First-principles data

Crystal, Case, Method, Remark, s-projected atomic spin population (PAW sphere) [electrons]
InGaZnO₄ in the amorphous state, "H atom (no metal; nearest O at 1.99 and 2.55 Å; H at 0.774 Å) at an O vacancy holding two H (charge +1; as H2; the missing O was bonded to 2 In and 1 Ga; nearest metals In at 2.1 Å, Ga at 2.3 Å, In at 3.0 Å, Ga at 3.7 Å and Ga at 3.8 Å)", LAK on r²SCAN geometries, a learned potential made the glass; it may ionize in a larger cell; this form is never the stable one in HSE06, 0.027